Calculated properties

Task: estimate the r2SCAN+U result for Li₄NiPdO₆ [C2, no. 5].
Answer: effective electron mass at 9° to the [101] direction 0.99 m0, electron effective mass along the b axis 2.1 m0 and effective electron mass at 9° to the [10−1] direction 7.5 m0

Task: estimate the r²SCAN result for Na₂Zn₃(SeO₃)₄ [C2/c, no. 15].
Answer: first-neighbor distance r(Se–O) 1.66 Å, first-neighbor distance r(Zn–O) 1.94 Å and first-neighbor distance r(Na–O) 2.37 Å

Q: What does r²SCAN give for CsSbBrF3 [P-1]?
A: The zz component of the Cs electric-field-gradient tensor in its principal axis system is 0.98 ×10²¹ V/m², the asymmetry parameter η of the Cs EFG tensor is 0.58, the magnitude of e²qQ/h at the Cs site is 0.081 MHz, the highest ν_NQR(Cs) is 0.017 MHz, the zz component of the Sb electric-field-gradient tensor in its principal axis system is -31.6 ×10²¹ V/m² and the asymmetry parameter η of the Sb EFG tensor is 0.19.

Task: estimate the r²SCAN result for Zr₂ZnN [P6₃/mmc, no. 194].
Answer: magnitude of e²qQ/h at the Zn site 34.6 MHz, highest ν_NQR(Zn) 10.4 MHz, zz component of the N electric-field-gradient tensor in its principal axis system -0.36 ×10²¹ V/m², asymmetry parameter η of the N EFG tensor 0.00, magnitude of e²qQ/h at the N site 0.180 MHz and highest ν_NQR(N) 0.135 MHz